{"compound": "bare Pt(111)", "system": "reaction [C4H9S]* + Ru(tmm)(CO)3 → [C4H9S]Ru(tmm)(CO)2* + CO (Ru(tmm)(CO)3 = tricarbonyl(trimethylenemethane)ruthenium) at a full inhibitor layer of butanethiol (bound by BuSH → C4H9S* + ½ H2; 5.4 per nm²), less one molecule per cell,, 1.67 nm² cell", "method": "rev-vdW-DF2//r2SCAN+rVV10", "remark": "not checked against measurements", "reaction energy between isolated reactants and isolated products [eV]": 2.05}
{"compound": "t-HfO₂:Ca (P42/nmc) with 3.12% Ca on the cation sublattice and 1.56% charge-compensating V_O on the O sublattice", "system": "clamped to the polar phase's (111) plane at +3% biaxial strain, in its own lowest orientation, one quasi-random Hf31CaO63 cell", "method": "PBEsol", "remark": "not checked against measurements; the tetragonal cell is distorted, and is tetragonal only on average", "mean optical dielectric constant": 5.06}
{"compound": "gaseous In(CF3)", "system": "name: (trifluoromethyl)indium", "method": "CCSD(T)//ωB97X-D3(BJ)", "remark": "not checked against measurements", "ionization energy without geometry relaxation [eV]": 8.84, "adiabatic ionization energy [eV]": 8.14, "VEA [eV]": 0.69, "electron affinity (adiabatic) [eV]": 0.77, "anion VDE [eV]": 0.82}
{"compound": "CuCl/Cu(111) adsorption system", "method": "r2SCAN+rVV10//rev-vdW-DF2", "remark": "the same calculation in rev-vdW-DF2 missed its lab check on binding energies", "Gibbs adsorption energy within the harmonic approximation at 200 °C and 10 Pa [eV]": -1.76, "Gibbs adsorption energy within the harmonic approximation at 300 °C and 10 Pa [eV]": -1.53, "Gibbs adsorption energy within the harmonic approximation at 400 °C and 10 Pa [eV]": -1.30}
{"compound": "c-Si", "system": "Ge_Si-v_Si, charge +1, spin 1/2, about Cs symmetry, nucleus: Ge with 3 Si at 2.40 to 2.44 Å, part of the defect, 3.78 Å from the atom with the most spin", "method": "PBEsol on HSE06 geometries", "remark": "sensitive to the k-mesh; the isotropic part lacks core polarization", "isotropic ⁷³Ge hyperfine constant [MHz]": -46.1, "uniaxial part (A∥ − A_iso)/2 of the Ge-73 hyperfine tensor [MHz]": -3.42}
{"compound": "Cu/Ta(100) (single adatom)", "method": "RPBE", "remark": "the same calculation in r2SCAN+rVV10 missed its lab check on metal adatoms", "E_ad, free-atom reference (negative for exothermic adsorption) [eV]": -3.141}
{"compound": "the gas-phase ion-pair formation e⁻ + Si(vinyl)Cl → SiCl⁺ + C2H3⁻ + e⁻", "method": "PBE0-D3(BJ)//ωB97X-D3(BJ)", "remark": "not checked against measurements", "0 K thermochemical limit for the reaction [eV]": 10.43}
{"compound": "gas-phase reaction Al(CH2CHCH2)(C2H5)2 → AlH(CH2CHCH2)(C2H5) + C2H4", "method": "RPBE//PBE0-D3(BJ)", "remark": "the same calculation in ωB97M-V missed its lab check", "heat of reaction, ΔH, at 298 K [kJ/mol]": 91.7}
{"compound": "(101) face of alpha-cristobalite SiO₂ carrying 4.9 hydroxyls per square nanometre as single silanols", "system": "surface O atom (bonded to Si; accepting an H bond from N, accepting 2 H bonds from O; 0.1 Å below the adsorbate-free surface's top heavy atom) beside reacted HNEtMe (turned into C3H10N (with H from the slab, with no bond to the surface)), coverage 0.61 per nm²", "method": "r2SCAN ΔSCF on r2SCAN+rVV10 geometries", "remark": "its lab check passed, but had no case like this; other products may be lower", "BE(O 1s) relative to E_vac of the surface prior to adsorption (single-line experimental calibration) [eV]": 535.81, "O 1s binding energy shift relative to the substrate peak [eV]": -2.16, "initial-state contribution to the O 1s core-level shift relative to the substrate peak [eV]": -1.64, "final-state (screening) contribution to the O 1s binding energy shift from the substrate line [eV]": -0.52}
{"compound": "gaseous FeCl2(CO)", "system": "name: carbonyldichloroiron", "method": "binary-encounter-Bethe (BEB) theory on Hartree-Fock orbitals with an ωB97M-V threshold", "remark": "not checked against measurements; Hartree-Fock's electronic state may differ from DFT's", "maximum total electron ionization cross section σ_max [Å²]": 11.8, "E(σ_max) for electron-impact ionization [eV]": 78}
{"compound": "amorphous multicomponent oxide with In, Ga and Zn cations in a mole ratio of 2:1:2", "system": "O atom (neighbours Ga at 1.83 Å (which has 4 O), Zn at 1.93 Å (3 O), In at 2.16 Å (6 O); 3.09 Å from the defect) at an O vacancy holding one H (charge -1; as H on metal; the missing O was bonded to 2 In, 1 Ga and 1 Zn; nearest metals Zn at 1.9 Å, In at 2.0 Å, In at 2.5 Å, Ga at 2.6 Å and Zn at 3.2 Å)", "method": "HSE06 on r2SCAN geometries", "remark": "such values missed their lab check; a learned potential made the glass; metals trap two of the electrons, and in HSE06 such forms are almost never as stable as charge +1", "C_Q (e²qQ/h) of ¹⁷O [MHz]": 3.89, "η_Q": 0.65}
{"compound": "a 5-layer stack of WSe2 in AbA CaC BcB AbA BaB stacking", "system": "sites lettered from the bottom, anions in capitals", "method": "LDA", "remark": "not checked against measurements", "valence-band maximum (VBM) vs. vacuum above the slab [eV]": -4.966, "CBM vs. vacuum (top surface) [eV]": -4.051}
{"compound": "Ge(100)-2×1 saturated with one OH and one H per dimer (OH groups aligned on one side of the row)", "system": "band of the antisymmetric C-H stretch of CH3 bonded to N (the highest in wavenumber of 3 such; one mode per cell) at the reacting site after the step O-H* + Hf(NEtMe)4 → O-Hf(NEtMe)3* + HNEtMe, 1.3 nm² cell", "method": "r2SCAN+rVV10", "remark": "the product may have lower forms", "mean bond length ⟨r⟩ of the stretching bonds [Å]": 1.092, "Cartesian spring constant between the bonded atoms along the internuclear axis [eV/Å²]": 29.9}
{"compound": "amorphous multicomponent oxide with In, Ga and Zn cations in a mole ratio of 1:2:1", "system": "O atom (bonded to 1 In and 2 Ga; 3.03 Å from the defect) at an O vacancy holding one H (charge -1; as H on metal; the missing O was bonded to 1 In, 2 Ga and 1 Zn; nearest metals Zn at 1.8 Å, In at 2.2 Å, Ga at 2.4 Å, Ga at 3.1 Å and Zn at 3.4 Å)", "method": "r2SCAN", "remark": "such values missed their lab check; a learned potential made the glass; it may ionize in a larger cell; metals trap two of the electrons, and in HSE06 such forms are almost never as stable as charge +1", "C_Q (e²qQ/h) of ¹⁷O [MHz]": 5.82, "η_Q": 0.32}
{"compound": "SiCl₃CH₃/Ir(111) adsorption system", "method": "rev-vdW-DF2", "remark": "this method missed its lab check on binding energies", "Gibbs adsorption energy within the harmonic approximation at 200 °C and 10 Pa [eV]": 0.68, "Gibbs adsorption energy within the harmonic approximation at 300 °C and 10 Pa [eV]": 0.92, "Gibbs adsorption energy within the harmonic approximation at 400 °C and 10 Pa [eV]": 1.15}
{"compound": "thermal ALD of PtSi on Si-terminated PtSi(011) (axes b < a < c) from Pt(CH3)3Cp, then SiH2I2", "system": "doses: 10 Pa for 2 s then 100 Pa for 10 s, with 5 s purges", "method": "a mean-field microkinetic model on rev-vdW-DF2 (worse than guessing on published processes)", "remark": "this model missed its lab check; the model has no sink for the precursor's carbon, so any that stays limits growth; some by-products' volatility is assumed; no growth of PtSi, with solid C favoured; that may be false, as this functional puts deposition too far uphill", "net growth per cycle of platinum at a deposition temperature of 200 °C [atoms/nm²]": 0.00, "net growth per cycle of silicon at a deposition temperature of 200 °C [atoms/nm²]": 0.00}